Simulation summary

When rutile-structured TiO2 with Ti-site co-substitution of 1 Mg and 2 Sb per 16-f.u. supercell (stress-free P1 phase, most stable arrangement tested, ideal rutile frame with a ≤ b, single-domain state at fixed strain and 0 K) is calculated with PBEsol (remark: the same calculation in r2SCAN+rVV10 missed its lab check; the rutile cell can't hold a distortion that may lower it; a very soft mode makes the permittivity uncertain along one axis; functionals disagree on whether it's polar; the cell is polar, so this may be a frozen ferroelectric's response; undoped rutile TiO2 comes out much too soft), the lowest principal static dielectric constant is 102, the median eigenvalue of the static permittivity tensor εs is 111 and the largest principal zero-frequency dielectric constant is 610.
When InH2Cl + BH3 → InH3 + BH2Cl (gas-phase ligand exchange) is calculated with PBE0-D3(BJ)//ωB97X-D3(BJ) (remark: not checked against measurements), the enthalpy change from reactants to products at 298 K is 22.4 kJ mol⁻¹.
We ran r²SCAN+rVV10 on the etch step *Ga + *AsH2 + HCl(g) → *Ga-Cl + AsH3(g) (HCl turning AsH2 into AsH3, with its Cl going to Ga; once the site has reacted with 2 HCl) on pristine In0.5Ga0.5As(110) (A_cell = 1.46 nm²) (remark: the alloy is an ordered stand-in) and found that its dipole change Δμ per cell along the outward surface normal (TS minus starting surface) is -0.13 e Å and its change in supercell dipole along the outward surface normal, from the pre-reaction surface to the post-reaction surface free of gaseous products is -0.21 e Å.
We ran RPBE//rev-vdW-DF2 on the reaction N2H4* → NH2NH* + H* on Ru(0001) precovered with 1.3 dmbd per nm² (1.59 nm² cell, dmbd: 2,3-dimethylbutadiene) (remark: any barrier to entering the layer is left out) and found that its saddle-point energy with respect to the gaseous reactant is 0.44 eV.
We ran HSE06 on interstitial O near the interface of amorphous SiO2 on amorphous InGaZnO4 (model 2) (5.2 Å into the amorphous InGaZnO4 from interface 2, bonded to 1 O at charge +2, bonded to 1 Si + 2 Zn at charge -2) (remark: one site in one model; the defect moves or rebonds away from this site; its depth differs with its charge; this method missed its lab check; includes rebonding) and found that its vertical defect level above the valence band edge of amorphous InGaZnO4, charge state +1 to 0 is 3.40 eV, its reorganization energy in the final charge state, q = +1 → 0 is 2.25 eV, its vertical defect level above the valence band edge of amorphous InGaZnO4, charge state 0 to +1 is -0.13 eV, its reorganization energy in the final charge state, q = 0 → +1 is 1.28 eV and its total mass-weighted displacement, +1/0 is 16.5 amu^½ Å.
When the 28 Zn atoms in amorphous In-Ga-Zn-O (In:Ga:Zn = 2:1:2) (undefected host, quenched structure no. 7) is calculated with HSE06 on r²SCAN geometries (remark: such values missed their lab check; a learned potential made the glass), the site-averaged absolute value of C_Q for ⁶⁷Zn (all Zn sites) is 19.2 MHz, the magnitude of the ⁶⁷Zn quadrupole coupling constant C_Q averaged over the 23 atoms with 4 O nearest neighbors is 20.2 MHz and the magnitude of the ⁶⁷Zn quadrupole coupling constant C_Q averaged over the 5 atoms with 5 O nearest neighbors is 14.6 MHz.
We ran HSE06 on a substitutional Na impurity at the Ga site (Na_Ga) in zincblende gallium monoarsenide (charge -1, spin 1/2, about C3v symmetry, nucleus: Ga with 4 As at 2.45 to 2.46 Å, 4.2 Å from the atom with the most spin, mean of 3 alike) (remark: the isotropic part lacks core polarization) and found that its gallium-69 contact hyperfine constant is -8.30 MHz and its dipolar hyperfine coupling T(⁶⁹Ga) (A∥ = A_iso + 2T) is -0.35 MHz.
We ran rev-vdW-DF2 on subsurface interstitial O under the Pd(111) surface (the most weakly bound atom of an adsorbed layer of 5.0 O atoms/nm² (3 per cell), with the others left on the surface, most stable site up to 2.15 Å deep) (remark: this method missed its lab check on pure metals) and found that its E − E(O on surface) is 1.05 eV.
When a single nitrogen vacancy near the interface of fully strained Al0.25Ga0.75N on (0001)-oriented GaN (6.0 Å into the Al0.25Ga0.75N from interface 1, the Ga face, (0001), of GaN against Al0.25Ga0.75N, total charge +2, reaction: H in the N vacancy → the vacancy + H on a nearby anion) is calculated with HISS (remark: one path at one site in one model; not checked against measurements), the forward activation energy is 2.52 eV, the reverse barrier is 0.98 eV and the energy difference between final and initial states, E_f − Ei is 1.54 eV.
When the reaction Si-O + H2 → Si-H + H-O of one molecule with one Si-O bond in a-SiO2 (normal density, bond-switching model) (TS for attack on Si with 4 O ligands, at one bond of length 1.64 Å selected for a low transition state, leaving O attached to 2 Si at 129° relative to the bond) is calculated with r²SCAN+rVV10 (remark: the glass is a bond-switching model), the net Bader charge of the silicon atom under attack is 3.20 e, the partial charge (Bader) on the leaving O is -1.54 e, the QTAIM charge of the molecule's attacking H atom is -0.58 e and the transferred-H Bader charge is 0.55 e.
We ran binary-encounter-Bethe (BEB) theory on G0W0 levels//ωB97X-D3(BJ) on gaseous HfClBr3 (name: tribromochlorohafnium) (remark: not checked against measurements) and found that its total electron ionization cross section at 100 eV is 18.5 Å², its total electron ionization cross section at 200 eV is 14.0 Å², its total electron ionization cross section at 500 eV is 7.88 Å² and its total electron ionization cross section at 1000 eV is 4.70 Å².
We ran optB88-vdW//rev-vdW-DF2 on CO* → C* + O* on Br-precovered Mo(110) (6.2 Br atoms/nm²) (slab cell with a surface area of 1.12 nm²) (remark: the same calculation in rev-vdW-DF2 missed its lab check on clean surfaces' barriers; the barrier may be too high, as the path starts above the reactants' lowest state; any barrier to entering the layer is left out) and found that its saddle-point energy with respect to the gaseous reactant is -0.71 eV.
When an adlayer of atomic O on Al/Cu-terminated θ-CuAl2(101) (slab cell with a surface area of 1.41 nm²) is calculated with rev-vdW-DF2 (remark: the surface itself rearranges; at best metastable in rev-vdW-DF2; may be far too high, as forms that rebuild the surface were set aside; the thin slab's top layer has slid), the eΦ at an adsorbate coverage of 14.9 per nm² is 4.74 eV and the Δq_Bader per adsorbate (mean, negative for electron gain) at 14.9 nm⁻² is -1.67 e.
We ran r²SCAN on HSE06 geometries on a vacancy–Mg defect pair (Vac_O–Mg_Ti) in rutile (titanium(IV) oxide) (charge -1, spin 1/2, about C1 symmetry, nucleus: Ti with 6 O at 1.88 to 2.02 Å, 2.93 Å from the atom with the most spin) (remark: hardly checked against measurements for such a metal; much of the isotropic part may be the PAW potential's error; the orbital term is left out, and may be large; in a test radical the isotropic part was over 25% off the all-electron value) and found that its ⁴⁷Ti Fermi contact term a_iso is 0.02 MHz.
When Ta substituting for Si at the Σ11 (113)[1-10] symmetric tilt grain boundary in fluorite NiSi2 (one solute atom per 0.72 nm²) is calculated with r²SCAN (remark: not checked against measurements), the segregation energy from its most stable form, off the lattice sites beside an empty Si site, in bulk NiSi2 (negative if bound) (most stable site) is -1.58 eV.
When an In atom (bonded to 6 O; to 5 O without the defect; 2.74 Å from the defect) at interstitial H (charge +1; as a hydroxyl; nearest metals In at 2.5 Å, Ga at 2.7 Å, In at 2.7 Å, In at 2.8 Å and Ga at 2.9 Å) in amorphous In-Ga oxide (In:Ga = 1:1) is calculated with HSE06 on r²SCAN geometries (remark: such values missed their lab check, which had only other elements; a learned potential made the glass), the C_Q (e²qQ/h) of ¹¹⁵In is -394 MHz.